{"formula": "HfZr2TiO8", "sg": "P-42m", "xc": "PBEsol+U", "remark": "doubtful", "electron effective mass [electron masses]": 2.71}
{"formula": "WMo3S8", "sg": "Imm2", "case": "biaxial ε∥ = -1%, (010) plane", "xc": "GFN1-xTB (tight binding)", "remark": "doubtful", "electron effective mass [electron masses]": 0.94}
{"formula": "Sc4InN5", "sg": "R-3m", "xc": "PBEsol", "electron effective mass [electron masses]": 0.36}
{"formula": "Sc2InAl2N5", "sg": "C2/m", "case": "(010) biaxial strain, ε∥ = +1%, ε⊥ = 0", "xc": "PBEsol", "electron effective mass [electron masses]": 0.56}